We ran GFN1-xTB (tight binding) on Al4NPAs2 (Pm) and found that its elastic Debye temperature is 382.4 K.

We ran GGA-PBEsol on Mg2La2Au2Si3Ge (#5) and found that its elastic Debye temperature is 304.7 K.

When MoAs2 (#12) (at 5 GPa) is calculated with GGA-PBEsol, the elastic Debye temperature is 457.8 K.

When Mg2Bi2O7 (#12) is calculated with HSE, the elastic Debye temperature is 296.6 K.

When Na2InScS4 (#164) is calculated with HSE, the elastic Debye temperature is 345.9 K.

When TaNbMoNi (#216) is calculated with GGA-PBEsol, the elastic Debye temperature is 324.5 K.

When AgAl (Pmma) is calculated with r²SCAN, the elastic Debye temperature is 323.6 K.

We ran GGA-PBEsol on AlSiP (#160) and found that its elastic Debye temperature is 555.2 K.

We ran GGA-PBEsol on HfTaSi2CGe3 (#8) and found that its elastic Debye temperature is 251.8 K.

We ran HSE on InGa2NAs2 (Imm2) and found that its elastic Debye temperature is 348.8 K.

When NbWMoSi6 (#42) is calculated with GGA-PBEsol, the elastic Debye temperature is 654.0 K.

We ran PET-OMAD-S (machine-learned potential) on Ga2Si2O7 (#12) and found that its elastic Debye temperature is 568.7 K.

When HfTiWSi6 (#3) is calculated with GGA-PBEsol, the elastic Debye temperature is 579.6 K.

We ran GGA-PBEsol on KLiZnO2 (P3m1) and found that its elastic Debye temperature is 488.9 K.

We ran DFT-LDA on NaLiTe (P4/nmm) and found that its elastic Debye temperature is 241.0 K.

When ordered CdS0.2Se0.8 (#119) is calculated with GGA-PBEsol, the elastic Debye temperature is 188.5 K.

When MnAl2S2Se2 (#1) is calculated with GGA-PBEsol, the elastic Debye temperature is 287.8 K.

When Cd2Zn2SeTe3 (#160) is calculated with GGA-PBEsol, the elastic Debye temperature is 194.2 K.

We ran GGA-PBEsol on TaRhNiAu (I-4m2) and found that its elastic Debye temperature is 343.4 K.

We ran PET-MAD-S 1.6+D3(BJ) (machine-learned potential) on Cs3GaF6 (#2) and found that its elastic Debye temperature is 141.0 K.

We ran GGA-PBEsol on Pd4Ge (#65) and found that its elastic Debye temperature is 303.9 K.

We ran HSE on Nb2WZn (#123) and found that its elastic Debye temperature is 364.4 K.

When SrPb2SnO (P4/mmm) is calculated with MACE-MPA-0 (machine-learned potential), the elastic Debye temperature is 185.0 K.

We ran GGA-PBEsol on HgZn4Te5 (P3m1) and found that its elastic Debye temperature is 197.2 K.